rubidium osmium fluoride (RbOsF6) [R-3m, no. 166] by HSE06 → formation enthalpy -2.3 eV atom⁻¹
magnesium tin nitride (MgSnN2) [P3m1, no. 156] by PET-OMAD-S (machine-learned potential) → formation enthalpy -0.3 eV atom⁻¹